Simulation summary

According to DFT (r2SCAN), Ag3PS4 in Pmn21 has a density of 4.66 g/cc, a decomposition energy ΔEd (compound minus competing phases) of -21 meV atom⁻¹ and a cohesive energy per atom of 3.24 eV atom⁻¹. According to DFT (r2SCAN), PtO in P42/mmc has a density of 13.60 g/cc, a decomposition energy ΔEd (compound minus competing phases) of 103 meV atom⁻¹ and a cohesive energy per atom of 4.63 eV atom⁻¹. In experiments on it, the density is 14.1 g/cm³.